DFT results

| Compound | System | Theory | Largest Cl-Sn-N angle [degrees] |
|---|---|---|---|
| gaseous SnCl4(NHMe2)⁻ | doublet, anion of: tetrachloro(dimethylamine)tin | ωB97X-D3(BJ) | 177 |